parallel-plate capacitor of wurtzite-type Al0.67Sc0.33N(0001) with both Al(111) plates grounded, 8 cation planes thick, ordered alloy with zigzag chains of the rarer cation, fcc Al strained to fit the film, abrupt single-domain model, with 1 N added for each outermost cation at its top interface, polarized toward the top interface by PBEsol on r2SCAN+rVV10 geometries (remark: not checked against measurements; an electrode reconstructed; a band edge is near the Fermi level in r2SCAN+rVV10, so carriers may spill into the film; an electrode reconstructed in the reference capacitor) → change in electron barrier height at the top interface relative to the stoichiometric interface -0.98 eV